DFT results

Q: What does LAK on r2SCAN geometries give for the O atom (of those within 4 Å) whose 1s level changes most at an O vacancy (charge +2) in amorphous oxide with a metal composition of In:Ga:Zn = 3:1:2 (remark: such values missed their lab check; a learned potential made the glass; some sites aren't minima in HSE06; some sites include a lasting rearrangement of the glass)?
A: The size of the quadrupole coupling C_Q of ¹⁷O (mean over 29 sites) is 3.27 MHz, the size of the quadrupole coupling C_Q of ¹⁷O (lowest of 29 sites) is 1.03 MHz, the size of the quadrupole coupling C_Q of ¹⁷O (highest of 29 sites) is 5.76 MHz, the scatter (1σ) of the size of the quadrupole coupling C_Q of ¹⁷O (over 29 sites) is 1.12 MHz, the size of the quadrupole coupling C_Q of ¹⁷O (mean over the 6 sites where it's bonded to 2 In, 1 Ga and 1 Zn) is 3.09 MHz and the size of the quadrupole coupling C_Q of ¹⁷O (mean over the 5 sites where it's bonded to 2 In and 2 Zn) is 2.26 MHz.